First-principles data

Crystal; Space group; Theory; V/N [Å3/atom]
orthorhombic GaPtYCa; No. 38; PET-OMAD-S (machine-learned potential); 22.8